RuSi (space group Pm-3m, #221), palladium-for-silicon substitution, rich limits set by the pure elements or spontaneous vacancies, ignoring other compounds
functional: PBEsol on r2SCAN geometries
remark: not checked against measurements; may not be converged with the cell's size
defect formation energy of dissolved Pd, Ru-rich chemical potentials, bulk Pd reference: 0.98 eV
defect formation energy of dissolved Pd, Si-rich chemical potentials, bulk Pd reference: 1.90 eV

reaction Rh(cod)(Cp)* + H* → Rh(cod)* + CpH* on Rh(211) precovered with 11.2 H per nm², 1.78 nm² cell, cod: 1,5-cyclooctadiene
functional: harmonic transition-state theory on RPBE//rev-vdW-DF2
remark: an adsorbate's ring lies on the surface, and has nearly left its metal; the barrier may be too high, as the path starts above the reactants' lowest state; the barrier may be too low, as DFT didn't follow the whole path; DFT didn't follow the whole path; may be too fast, as any rise to the separated fragments isn't counted
lg(k_f/s⁻¹) at 200 °C, site-normalised, unit coverages: -8.1
lg(k_f/s⁻¹) at 300 °C, site-normalised, unit coverages: -4.5
lg(k_f/s⁻¹) at 400 °C, site-normalised, unit coverages: -2.0

6-atom platinum cluster on the bare (110) surface of rutile TiO2, unreacted with the surface
functional: GGA-PBEsol
remark: the same calculation in r2SCAN+rVV10 missed its lab check; depends on the slab's thickness
E(heaped or upright) − E(flat-lying): 0.03 eV

Al3Sc (space group Pm-3m, #221), self-supporting film (orientation (111), thickness 3.07 nm), 13 atomic layers, with 3.5 O atoms/nm² adsorbed in an ordered layer on the top face
functional: r²SCAN
remark: this method missed its lab check on elements' work functions
(Φ_top + Φ_bottom)/2: 4.30 eV

the reaction SiH3CH3* → CH3* + SiH3* on Co/Si-terminated CoSi(100) precovered with 20.5 Co per nm², 1.17 nm² cell
functional: r2SCAN+rVV10//rev-vdW-DF2
remark: not checked against measurements; the energy of spin polarization is rev-vdW-DF2's; a pose with a barely broken bond is lower; an adsorbed state may be short-lived; it may split as it lands; the slab's lower magnetic state isn't used
reaction energy relative to isolated adsorbed species, without coadsorbate interactions: -0.69 eV

near-interface V_O at the cation-terminated In0.5Ga0.5As(001)/Al2O3 interface, 5.8 Å into the amorphous Al2O3 from interface 1, the upper cation-terminated (001) face of In0.5Ga0.5As against Al2O3, total charge 0, reaction: the O vacancy + H2 → 2 H on its cations
functional: HISS
remark: one path at one site in one model; not checked against measurements
forward energy barrier: 0.16 eV
reverse reaction barrier: 2.21 eV
ΔE = E_final − E_initial: -2.06 eV

α-quartz GeO2, magnesium-for-germanium substitution, in its lowest form at each charge
functional: HSE
remark: not checked against measurements
relaxation volume for q = -1, E_F at the VBM: 10.7 Å³
relaxation volume ΔV_rel of the -1 charge state, Fermi energy at the conduction band edge: 1.7 Å³

a-GaZnO (Ga:Zn = 1:5), Zn atom (bonded to 4 O; 3.83 Å from the defect) at an O vacancy with one H 2.3 Å away (charge -1; as H on metal; the missing O was bonded to 1 Ga and 3 Zn; the metals nearest to the vacant site are Zn at 1.3 Å, Ga at 1.5 Å, Zn at 2.0 Å, Zn at 2.4 Å and Zn at 3.5 Å)
functional: LAK on r2SCAN geometries
remark: such values missed their lab check; a learned potential made the glass; metals trap two of the electrons, and in HSE06 such forms are almost never as stable as charge +1
⁶⁷Zn quadrupolar coupling constant C_Q: 26.7 MHz

ZrS2-supported SnSSe layer (Se-Sn-S bottom to top) in AbC CbA registry, sites lettered from the bottom, anions in capitals, strained to a common lattice
functional: HSE06-D3(BJ) on r2SCAN+rVV10 geometries
remark: not checked against measurements
potential step (top vacuum minus bottom vacuum): -263.5 mV

V_Si near the Si4O5N2/Si(001) interface, 7.7 Å into the Si from interface 1, at a site bonded to 4 Si
functional: HSE
remark: one site in one model
integrated spin density in charge state +1: 1 μB
minimum Si–Si distance across the vacancy (q = +1): 2.84 angstrom
largest Hirshfeld-projected spin on any one atom, an Si atom, charge state +1: 0.47 μB

the reaction Al(N(CH3)2)2* + ZrBr4* → Al(N(CH3)2)2Br* + ZrBr3* on Al-terminated D023-ZrAl3(110)
functional: r2SCAN+rVV10//rev-vdW-DF2
remark: this method puts whole depositions too far uphill
reaction energy relative to isolated adsorbed species, without coadsorbate interactions: 0.34 eV

attack of HF in water that breaks the Si-Si bond of SiF3-Si(SiH3)2GeH3 (a model cluster for SiGe), 3 further explicit waters, etchant at 1 mol/L, associative path
functional: LC-ωPBE-D3(BJ)/SMD//B3LYP-D4
remark: this method missed its lab check; the change with temperature is unreliable; B3LYP-D4 and ωB97M-V disagree, so the saddle may be misplaced
decadic logarithm of the Eyring–Polanyi rate per bond in s⁻¹ at 80 °C with etchant at 1 mol dm⁻³: -4.7

Si-CH3-terminated α-cristobalite SiO2(101) at 4.9 groups nm⁻², etch step (*O)3Si(CH3) + HF(g) + H2O(g) → (*O)2SiF(CH3) + *OH + H2O(g) (HF breaking the Si-O back bond, with H2O as the proton's relay), 1.63 nm² cell
functional: r2SCAN+rVV10
remark: not checked against measurements
E(slab with both reactants co-adsorbed) − E(slab) − ΣE(isolated molecules): -0.99 eV
energy of the separated products relative to the separated reactants: 0.48 eV
energy of the separated products relative to the separated reactants for the best site found: -0.51 eV
ΔE (separated reactants → adsorbed products): 0.28 eV

pristine AlN(10-10), etch step *AlCl + Cl2(g) → *AlCl-Cl + Cl (on 1 Al), where Cl is shared with Al (Cl2 splitting its Cl-Cl bond; once the site has reacted with 1 Cl2), 0.93 nm² cell
functional: r2SCAN+rVV10
remark: the saddle covers only a later part of the step; charges from the smooth valence density
transition-state Bader charge q of the reacting aluminum atom: 2.41 e
transition-state Bader charge q of the reacting nitrogen atom: -2.32 e

Al(N(CH3)2)2(hfac) adsorbed on Al/Cu-terminated η2-CuAl(001) (axes b < c < a), hfac: hexafluoroacetylacetonate
functional: detailed balance with unit sticking on optB88-vdW//rev-vdW-DF2
remark: the same calculation in rev-vdW-DF2 missed its lab check on binding energies
log₁₀ of the desorption rate coefficient in s⁻¹ at 200 °C: -21.8
log₁₀ of the desorption rate coefficient in s⁻¹ at 300 °C: -14.2
log₁₀ of the desorption rate coefficient in s⁻¹ at 400 °C: -9.0

reaction Ir(EtCp)(chd)* → Ir(cyclo[C(CH2CH2)CHCHCHCH])(chd)* + H* on Ir(100), chd: 1,3-cyclohexadiene
functional: rev-vdW-DF2
remark: this method puts whole depositions too far uphill; an adsorbed state has a lower form, perhaps behind a barrier; an adsorbate's ring lies on the surface, and has nearly left its metal
reaction energy relative to isolated adsorbed species, without coadsorbate interactions: -4.17 eV

otherwise H-covered Si(001)-2×1 with rebonded SB steps, reaction B2H6(g) → BH3* + BH3(g) (dissociative adsorption) at two neighbouring rebonded atoms at a step's foot (bare Si and bare Si), 4.73 nm² cell
functional: r2SCAN+rVV10
change in the pre-reaction adsorption energy on including ZPE: 0.01 eV

H3PO4-induced rupture of the Zn–O bond of Zn(OH)(H2O)2–OIn(OH)2(H2O) in aqueous medium (cluster representing an oxide of In, Ga, Zn or Sn, like IGZO or ITO), 3 further explicit waters, etchant at 1 mol/L, a path on which the metal first binds the new group
functional: PBE0-D3(BJ)/SMD//B3LYP-D4
remark: this method missed its lab check; the change with temperature is unreliable; a lower path may exist; the metal has fewer neighbors than in many solids, so may react far more easily than its film; the metal may hold too few waters; ωB97M-V's barriers on metals are below measured ones; forms with a further bridge, which can be much lower, were left out
decadic logarithm of the Eyring–Polanyi rate per bond in s⁻¹ at 80 °C with etchant at 1 mol dm⁻³: 7.8
decadic logarithm of the Eyring–Polanyi rate per bond in s⁻¹ at 160 °C with etchant at 1 mol dm⁻³: 8.9

MoN (space group Pnma, #62), platinum diffusion via vacancies, on Mo's site, paired with a vacancy of Mo, axes b < c < a
functional: r²SCAN
remark: a structure wasn't relaxed in its final electronic state
net atomic charge of Pt from Bader analysis, lowest-energy state: 0.45 e
magnetic moment of Pt in the lowest-energy state: 0 μB
defect relaxation volume in the ground state: -0.9 Å³
closest Pt-N contact in the lowest-energy structure: 1.97 angstrom

a single Cl adatom on Ag(110)
functional: r2SCAN+rVV10
shortest distance to an Ag atom at the transition state of the lowest-barrier hop: 2.57 angstrom
adatom height at the transition state of the easiest hop, relative to the clean surface's outermost atom: 1.65 angstrom
Bader charge at the saddle point of the lowest-barrier hop: -0.59 e
adatom local spin magnetic moment, magnitude, by Hirshfeld analysis at the saddle of the minimum-barrier hop: 0.00 μB

gaseous GeH2(CF3), name: dihydrido(trifluoromethyl)germanium
functional: G0W0@ωB97X-D3(BJ)//ωB97X-D3(BJ)
remark: not checked against measurements
vertical ionization energy from occupied level 1 (counted from the HOMO, degenerate levels as one): 9.5 eV
vertical ionization energy from occupied level 2 (counted from the HOMO, degenerate levels as one): 12.1 eV
vertical ionization energy from occupied level 3 (counted from the HOMO, degenerate levels as one): 12.4 eV
vertical ionization energy from occupied level 4 (counted from the HOMO, degenerate levels as one): 13.0 eV
vertical ionization energy from occupied level 5 (counted from the HOMO, degenerate levels as one): 13.4 eV
vertical ionization energy from occupied level 6 (counted from the HOMO, degenerate levels as one): 15.1 eV

elementary step RuCl4* → RuCl3* + Cl* on the Al-terminated (100) surface of RuAl at a preadsorbed Al coverage of 14.9 nm⁻², 1.07 nm² cell
functional: r2SCAN+rVV10//rev-vdW-DF2
remark: the same calculation in rev-vdW-DF2 missed its lab check on clean surfaces' barriers; an adsorbed state may be short-lived; the saddle has no imaginary mode on a rigid slab; the layer is metastable; the saddle is mainly another motion than the bond's breaking; may be bound too weakly, as this method favours another spin
reaction barrier measured from the adsorbed reactant: 0.13 eV

aqueous In(OH)2(H2O)-PH2 + HBr reaction (In–P cleavage, InP cluster model), 3 further explicit waters, etchant at 1 mol/L, its parts already together, a path on which the metal first binds the new group
functional: ωB97M-V/SMD//B3LYP-D4
remark: this method missed its lab check; includes the metal's uptake of water; the metal may hold too few waters
electronic energy of intermediate I1 (bond retained, non-aqua ligand newly attached to the metal) measured from the separated-reactant limit: -137.1 kJ/mol
electronic energy of TS2 (3 H transfers) relative to the separated reactants: -37.1 kJ/mol
E_el(INT2) − E_el(separated reactants) with the bond intact and a new non-H2O ligand on the metal: -93.3 kJ/mol
electronic energy of the third transition state (In–P bond breaking) with respect to the separated reactants: -94.5 kJ/mol

Ti2N (space group P42/mnm, #136), interstitial indium
functional: PBEsol on r2SCAN geometries
remark: not checked against measurements; a lower, disordered structure isn't counted
In defect formation energy (reference: elemental bulk In): 6.49 eV

amorphous HfO2 with 6.7 OH/nm², band of the bend of OH bonded to two Hf (mixed with the symmetric Hf-O stretch of OH bonded to two Hf; the 6th highest in wavenumber of 6 such; 2 modes per cell), 1.2 nm² cell
functional: r2SCAN+rVV10
remark: one small patch, and a learned potential made the glass; less sure, as it couples to atoms that were held
assigned motion's contribution to the vibrational band: 45 %

an N vacancy near the interface of Al2SiO5 on GaN(0001), 3.5 Å into the GaN from interface 2, the N face, (000-1), of GaN against Al2SiO5, at a site bonded to 4 Ga
functional: r²SCAN
remark: one site in one model; shallow levels aren't counted
thermodynamically stable charge state for E_F at the GaN valence band maximum: 3 e
charge state with the lowest formation energy for E_F at the CBM of GaN: 1 e

HfO2/SiO2 gate stack on Si0.75Ge0.25(001) biaxially strained to Si, added C atom (bonded to 1 H at 1.14 Å and 3 Si at 1.93 to 1.95 Å; 2.7 Å into the Si0.75Ge0.25 from the Si0.75Ge0.25/SiO2 interface at the channel's upper face) at C on Si's site with added H (charge -1; 3.0 Å into the Si0.75Ge0.25 from the Si0.75Ge0.25/SiO2 interface at the channel's upper face) in a stack
functional: PBEsol ΔSCF on HSE06 geometries
remark: atoms' shifts narrowly missed their lab check; one small model of the interface; the alloy is an ordered stand-in
C 1s line position on the binding-energy scale (Si0.75Ge0.25 VBM at zero, calibrated to one measured line): 283.47 eV

pristine β-Si3N4(0001), Ga atom (in C2H5Ga; bonded to C, and to 3 N of the surface) of reacted GaEt3 (split into C2H5Ga (on N) and 2 × C2H5 (on Si)), coverage 0.67 per nm²
functional: HSE06 ΔSCF on r2SCAN+rVV10 geometries
remark: its lab check passed, but had no case like this; the surface is metastable, as it has a lower form; its calibration, in a metal, may not carry over; other products may be lower
Ga 2p3/2 binding energy (referenced to the vacuum level of the adsorbate-free surface, calibrated to one measured line): 1122.98 eV

gas-phase ligand-exchange reaction CrO2Cl2 + SiH(CH3)3 → CrH(O)2Cl + SiCl(CH3)3
functional: ωB97X-D3(BJ)
Si-Cl distance (new bond, second product): 2.08 angstrom
Mayer bond order of the new Si-Cl bond in the second product: 1.09
Hirshfeld atomic charge of Si in the second reaction product: 0.39 e

bare NiSi(010), in the setting Pnma, whose b is the shortest axis, C atom (bonded to H and 2 C, and to Ni of the surface) of intact adsorbed CoCp2, coverage 0.89 per nm²
functional: PBEsol ΔSCF on r2SCAN+rVV10 geometries
remark: not checked against measurements; the thin slab distorts; the surface is metastable, as it has a lower form; partly dissociated, with a bond stretched by over 18%; a bond of the surface opens
E_B(C 1s) + Φ(adsorbate-free surface) − E_B(C 1s of C bonded to 4 H in gas-phase CH4): -1.86 eV

MgO (space group Fm-3m, #225), manganese-for-magnesium substitution, charge +1, spin 2, about D4h symmetry, nucleus: Mn with 6 O at 1.98 to 2.17 Å, part of the defect and with the most spin
functional: HSE
remark: transition-metal guests' couplings missed their lab check; the orbital term is left out, and may be large
⁵⁵Mn isotropic hyperfine coupling constant: -127 MHz
A_aniso(⁵⁵Mn) (A∥ = A_iso + 2A_aniso): 31.7 MHz

Si3H8* dissociation to SiH3SiH2SiH2* + H* on the (10-12) face of Si-terminated TaSi2 carrying 3.9 N(CH3)2 per nm², 1.53 nm² cell
functional: rev-vdW-DF2
remark: not checked against measurements; an adsorbed state may be short-lived; it may split as it lands; the surface itself rearranges; the layer rearranges into a higher form than its reference, and a lower one may exist
reaction energy relative to isolated adsorbed species, without coadsorbate interactions: -0.38 eV